DFT results

[r2SCAN] InAgCoSe3 (space group Cm, No. 8) (remark: not the ground state): volume = 26 Å³ per atom
[r2SCAN+D4] ordered Mg0.25Cd0.5Hg0.25S (space group Pm, No. 6): volume = 25 Å³ per atom
[MS1] L12 NbRu3 (space group Pm-3m): volume = 14 Å³ per atom
[HSEsol] Al2Co3Nb (space group P4/mmm, No. 123), at 20 GPa: volume = 11 Å³ per atom
[r2SCAN] Ni2MoMgC (space group P4/mmm, No. 123): volume = 12 Å³ per atom
[LDA] WP4 (space group C2/m, No. 12): volume = 16 Å³ per atom
[PET-OMat-S (machine-learned potential)] Zn5Mg2STe6 (space group R3m, No. 160): volume = 30 Å³ per atom
[r2SCAN+SOC] ZnAu3Y4 (space group P4/mmm, No. 123): volume = 23 Å³ per atom